DFT results

We ran r2SCAN+U on trigonal K3O8Si2U (space group P-3m1, #164) and found that its minimum Si–O interatomic distance is 1.57 Å, its minimum U–O interatomic distance is 2.15 Å and its minimum K–O interatomic distance is 2.49 Å.
We ran r2SCAN+rVV10 on rhombohedral AgCl8K3Tl4 (space group R-3m, #166) and found that its minimum Ag–Cl interatomic distance is 2.88 Å, its minimum K–Cl interatomic distance is 3.05 Å and its minimum Tl–Cl interatomic distance is 3.15 Å.
We ran r2SCAN on monoclinic Cs3F6Y (space group P2_1/c, #14) and found that its minimum Y–F interatomic distance is 2.18 Å and its minimum Cs–F interatomic distance is 2.89 Å.
We ran r2SCAN on tetragonal AgY4Zn (space group P4/mmm, #123) and found that its minimum Y–Zn interatomic distance is 3.10 Å and its minimum Y–Ag interatomic distance is 3.13 Å.
We ran r2SCAN on orthorhombic Ir6TiZn5 (space group Cmmm, #65) and found that its minimum Ir–Zn interatomic distance is 2.59 Å and its minimum Ti–Ir interatomic distance is 2.62 Å.
When trigonal PSe2Y3 (space group P-3m1, #164) is calculated with r2SCAN, the minimum Y–P interatomic distance is 2.78 Å and the minimum Y–Se interatomic distance is 2.88 Å.
We ran r2SCAN+rVV10 on Bi5Sb7 (space group Cm) and found that its minimum Sb–Sb interatomic distance is 2.91 Å and its minimum Bi–Sb interatomic distance is 2.99 Å.
When cubic AgCl6Fr2Y (space group Fm-3m, #225) is calculated with r2SCAN+rVV10, the minimum Y–Cl interatomic distance is 2.62 Å, the minimum Ag–Cl interatomic distance is 2.71 Å and the minimum Fr–Cl interatomic distance is 3.77 Å.
When triclinic CuLa4O12Rh2Zn (space group P-1, #2) is calculated with r2SCAN+U, the minimum Rh–O interatomic distance is 1.96 Å, the minimum Cu–O interatomic distance is 1.99 Å, the minimum Zn–O interatomic distance is 2.03 Å and the minimum La–O interatomic distance is 2.40 Å.
We ran r2SCAN on LaAgAl2Si (space group I4mm) and found that its minimum Ag–Si interatomic distance is 2.51 Å, its minimum Ag–Al interatomic distance is 2.58 Å and its minimum La–Si interatomic distance is 3.22 Å.
When tetragonal B12SrY (space group P4/mmm, #123) is calculated with r2SCAN, the minimum B–B interatomic distance is 1.63 Å, the minimum Y–B interatomic distance is 3.02 Å and the minimum Sr–B interatomic distance is 3.04 Å.
We ran r2SCAN on tetragonal Au4Cu4Pd5 (space group I4/m, #87) and found that its minimum Pd–Cu interatomic distance is 2.61 Å and its minimum Cu–Au interatomic distance is 2.66 Å.
When Cs2HfSe3 (space group Cmcm) is calculated with r2SCAN+rVV10, the minimum Hf–Se interatomic distance is 2.47 Å and the minimum Cs–Se interatomic distance is 3.59 Å.
We ran r2SCAN on tetragonal CoFeRh2Ta2Zn2 (space group P-4m2, #115) and found that its minimum Ta–Fe interatomic distance is 2.61 Å, its minimum Ta–Rh interatomic distance is 2.61 Å, its minimum Co–Zn interatomic distance is 2.62 Å and its minimum Rh–Zn interatomic distance is 2.62 Å.
We ran r2SCAN on monoclinic BeNa3O3 (space group P2_1/c, #14) and found that its minimum Be–O interatomic distance is 1.63 Å and its minimum Na–O interatomic distance is 2.23 Å.
When triclinic C12H14CdN4O6 (space group P-1, #2) is calculated with r2SCAN+rVV10, the minimum O–H interatomic distance is 0.99 Å, the minimum C–H interatomic distance is 1.08 Å, the minimum C–O interatomic distance is 1.25 Å, the minimum C–N interatomic distance is 1.32 Å and the minimum Cd–O interatomic distance is 2.25 Å.
We ran r2SCAN on ScAg2Al (space group Fm-3m) and found that its minimum Ag–Al interatomic distance is 2.84 Å and its minimum Sc–Ag interatomic distance is 2.84 Å.
When tetragonal BaBi2Ca2O7 (space group I4/mmm, #139) is calculated with r2SCAN, the minimum Bi–O interatomic distance is 2.14 Å, the minimum Ca–O interatomic distance is 2.28 Å and the minimum Ba–O interatomic distance is 3.14 Å.
We ran r2SCAN+rVV10 on monoclinic Br6PbZr (space group C2/m, #12) and found that its minimum Zr–Br interatomic distance is 2.61 Å and its minimum Pb–Br interatomic distance is 3.00 Å.
When monoclinic Ca2MgMoO6 (space group C2/m, #12) is calculated with r2SCAN, the minimum Mo–O interatomic distance is 1.91 Å, the minimum Mg–O interatomic distance is 2.04 Å and the minimum Ca–O interatomic distance is 2.31 Å.
When TlCaTiBr6 (space group C2/c) is calculated with r2SCAN+U+rVV10, the minimum Ti–Br interatomic distance is 2.59 Å, the minimum Ca–Br interatomic distance is 2.86 Å and the minimum Tl–Br interatomic distance is 3.24 Å.
We ran r2SCAN+rVV10 on monoclinic Ba4GeI2S (space group P2/m, #10) and found that its minimum Ba–Ge interatomic distance is 3.18 Å, its minimum Ba–S interatomic distance is 3.22 Å and its minimum Ba–I interatomic distance is 3.65 Å.
When cubic Cr2InSe4 (space group Fd-3m, #227) is calculated with r2SCAN, the minimum Cr–Se interatomic distance is 2.59 Å and the minimum In–Se interatomic distance is 2.63 Å.
When cubic FeHfO6Sr2 (space group Fm-3m, #225) is calculated with r2SCAN+U, the minimum Fe–O interatomic distance is 1.94 Å, the minimum Hf–O interatomic distance is 2.04 Å and the minimum Sr–O interatomic distance is 2.82 Å.